With r²SCAN, we obtain for Mo₃ReS₅TeSe₂ (space group Pm) (remark: doubtful: it includes the strain energy of another functional's geometry) a Mo₃ReS₅Se₃–Mo₃ReS₅Te₃ mixing energy (Pm endmembers as reference) of 2.573 meV atom⁻¹.